First-principles data

Crystal	Symmetry	System	Method	Remark	Result
monoclinic HfO2	P21/c	N on O's site next to Ti on Hf's site, charge 0, spin 1/2, on the O site with 3 Hf at a mean 2.08 Å, about C1 symmetry	PBEsol on HSE06 geometries	this charge is never the stable one	integrated spin density summed over all Hf sites 0.01 electrons; integrated spin density summed over all N sites 0.75 electrons; integrated spin density summed over all O sites 0.27 electrons; integrated spin density summed over all Ti sites -0.02 electrons
reaction Rh(C2H4)(Cp)* → Rh(Cp)* + C2H4* on Rh(100)	-	-	harmonic transition-state theory on optB88-vdW//rev-vdW-DF2	the same calculation in rev-vdW-DF2 missed its lab check on barriers; the barrier may be far too high, as the path may not begin at the reactant's lowest pose	log10 k_b (s⁻¹ per site, unit coverages) at 300 °C 8.2
gaseous Sc(NCO)3	-	name: tris(isocyanato)scandium	binary-encounter-Bethe (BEB) theory on G0W0 levels//ωB97X-D3(BJ)	not checked against measurements	total ionisation cross section σ_ion for 12 eV electrons 0.261 Å²; total ionisation cross section σ_ion for 15 eV electrons 1.58 Å²; total ionisation cross section σ_ion for 20 eV electrons 4.77 Å²; total ionisation cross section σ_ion for 30 eV electrons 10.0 Å²; total ionisation cross section σ_ion for 50 eV electrons 15.0 Å²; total ionisation cross section σ_ion for 70 eV electrons 16.7 Å²
fluorinated bixbyite In2O3(111), with 3.4 F per nm²	-	top In atom (originally bonded to 3 O and 3 F) carrying 3 I (the surface has 3 F fewer), 1.78 nm² cell	r²SCAN+rVV10	a state may be metastable	Bader net atomic charge (NAC) of In 1.71 e; summed ligand Bader charge -1.29 e; distance the In atom is displaced outwards 0.12 angstrom; shortest In–surface bond length 2.10 angstrom; number of remaining In–surface bonds 3
an O vacancy near the interface of HfO2/SiO2 on Si(110)	-	0.8 Å into the amorphous SiO2 from interface 1, the upper (110) face of Si against SiO2, at a site bonded to 2 Si	HSE06	one site in one model; one charge is only metastable; this method missed its lab check	thermodynamic transition level ε(+2/+1) relative to the Si valence band maximum -0.07 eV; energy from the +2/+1 defect level up to the conduction band minimum of silicon 1.20 eV; Fermi level above the amorphous SiO2 VBM at which charge states +2 and +1 have equal formation energy 3.49 eV; energy from the +2/+1 transition level up to the amorphous SiO2 CBM 3.98 eV; Fermi level above the amorphous HfO2 VBM at which charge states +2 and +1 have equal formation energy 2.78 eV; energy from the +2/+1 transition level up to the amorphous HfO2 CBM 2.78 eV
a Ge dangling bond (backed by two Ge and one O) near the interface of SiO2 on Ge(001)	-	0.6 Å into the Ge from interface 1	HSE06	one site in one model	spin-only total magnetic moment of the supercell, charge state -1 0.00 Bohr magnetons; Ge–O bond length, the shortest bond of the Ge atom, in charge state -1 1.813 angstrom; IAO atomic charge of Ge for the defect in charge state -1 0.37 e
low-density a-InGaZnO4 (ρ = 5.24 g/cm³)	-	O atom (neighbours Zn at 1.98 Å (which has 4 O), Zn at 1.99 Å (4 O), In at 2.20 Å (3 O), In at 2.30 Å (6 O); 5.43 Å from the defect) at an O vacancy holding one H (charge 0; as H on metal; the missing O was bonded to 2 Ga and 1 Zn; nearest metals Zn at 1.8 Å, Ga at 2.0 Å, Ga at 2.8 Å, Ga at 3.7 Å and Ga at 4.0 Å)	HSE06 on r²SCAN geometries	not checked against measurements; a learned potential made the glass; this form is never the stable one in HSE06	A_iso(¹⁷O) -80.0 MHz; principal ¹⁷O hyperfine coupling constant of smallest magnitude -68.0 MHz; ¹⁷O hyperfine tensor eigenvalue of second-largest magnitude -69.0 MHz; largest-magnitude principal value of the ¹⁷O hyperfine tensor -103 MHz
bare (111)-oriented copper surface	-	surface Cu atom (bonded to 9 Cu, and to N of the adsorbate; 0.2 Å above the adsorbate-free surface's top heavy atom) beside intact adsorbed SiMe3(NH2), surface concentration Γ = 1.14 nm⁻²	r²SCAN ΔSCF on r²SCAN+rVV10 geometries	its lab check passed, but had no case like this	Cu 2p3/2 BE (vs. E_F, one-point calibration to experiment) 932.49 eV; Cu 2p3/2 CLS relative to the substrate component -0.32 eV; initial-state term of ΔE_B(Cu 2p3/2) relative to the substrate line -0.25 eV; core-hole screening contribution to the Cu 2p3/2 BE shift relative to the substrate signal -0.07 eV
gas-phase dissociation WCl5(py)⁺ → WCl5 + pyridine⁺	-	py: pyridine	ωB97M-V//ωB97X-D3(BJ)	not checked against measurements; far from the other functionals	D(0 K) 2.36 eV
H interstitial near the Si2N2O–Si(001) interface	-	2.7 Å into the Si from interface 1, bonded to 1 N at charge +1, bonded to 1 Si at charge -1, Fermi level at the VBM of Si, against H2 molecules	r2SCAN	one site in one model; not checked against measurements	formation energy, charge state 0 1.35 eV; formation energy, charge state -1 1.83 eV
Si(110) saturated with one H on every outermost Si atom	-	reaction Si-H* + SiH3(NiPr2) → Si-SiH3* + HNiPr2 (ligand exchange on a hydrogen-ended surface), surface supercell of 1.25 nm²	transition-state theory on ωB97M-V//r²SCAN+rVV10	not checked against measurements	log10 k_ads→TS (k in s⁻¹) at 100 °C -6.1; log10 k_ads→TS (k in s⁻¹) at 200 °C -2.3; log10 k_ads→TS (k in s⁻¹) at 300 °C 0.2; log10 k_ads→TS (k in s⁻¹) at 400 °C 2.0
OH/H-terminated Si0.5Ge0.5(100) (OH on Si and H on Ge of each dimer, alternating sides along the row)	-	C atom (in C5H2F6O2; bonded to 3 F and C; one of 2 alike) of reacted hexafluoroacetylacetone (enol) (inserted into a surface Ge-Si bond), surface concentration Γ = 0.82 nm⁻²	r²SCAN on r²SCAN+rVV10 geometries	one random arrangement of the alloy; other products may be lower	Bader atomic charge q(C) in the electronic ground state 1.85 e; difference between the highest and lowest initial-state C 1s shifts of like atoms 0.34 eV
HfO2/SiO2 on Si0.75Ge0.25(001) strained to Si	-	mean line of the regular Hf atoms inside the amorphous HfO2 in a stack	r²SCAN ΔSCF on HSE06 geometries	one small model of the interface; the alloy is an ordered stand-in	Hf 4f core-level shift vs. HfF4 gas (solid BE from the Si0.75Ge0.25 VBM, gas BE from the vacuum level) -7.76 eV
MgO(111) (hydroxylated, bridging OH: 13.1 nm⁻²)	-	surface Mg atom (bonded to 5 O, and to F of the adsorbate; 1.1 Å below the adsorbate-free surface's top heavy atom; Mg-O 1.99 to 2.16 Å, Mg-adsorbate F 1.96 Å) beside reacted WF6 (split into F5OW (with O from the slab, with no bond to the surface) and F (on Mg)), surface concentration Γ = 1.09 nm⁻²	HSE06 ΔSCF on r²SCAN+rVV10 geometries	its lab check passed, but had no case like this; other products may be lower	Mg 2p3/2 CLS relative to the substrate component 0.43 eV
rhombohedral Pb2ZrTiO6 (PZT 50/50)	R3m, no. 160	Ag_{i}	r2SCAN	the spin is unsure; a lower state may be missing; this charge state isn't settled	on-site magnetic moment of Ag in the +2 charge state, integrated over the PAW sphere 0.34 Bohr magnetons
AlN (aluminum nitride)	-	Hf_{Al}-Hf_{Al} pair, charge -1, spin 1/2, about Cs symmetry, nucleus: Al with 4 N at 1.83 to 1.91 Å, 3.01 Å from the atom with the most spin	PBEsol on HSE06 geometries	the isotropic part lacks core polarization	isotropic ²⁷Al HFCC 14.4 MHz; ²⁷Al dipolar hyperfine coupling b (A_∥ = a_iso + 2b) 1.26 MHz